V₃Si₂O₈ (space group Cmce) by r2SCAN meta-GGA → bulk elastic modulus 188 GPa